First-principles data

r2SCAN with a full core hole gives an O atom (neighbours Ga at 1.81 Å (which has 5 O), Zn at 1.92 Å (4 O), Zn at 1.93 Å (4 O); 3.36 Å from the defect) at an O vacancy (charge 0; the missing O was bonded to 2 In and 1 Ga; nearest metals Ga at 1.2 Å, In at 1.8 Å, In at 2.6 Å, Ga at 3.3 Å and Zn at 3.6 Å) in low-density a-InGaZnO<sub>4</sub> (ρ = 5.53 g/cm³) (remark: such values missed their lab check; a learned potential made the glass) a shift in the O K-edge absorption threshold with respect to the same atom without the defect of 0.25 eV and a centre-of-gravity shift of the O K-edge absorption spectrum with respect to the same atom in the defect-free cell of 0.15 eV.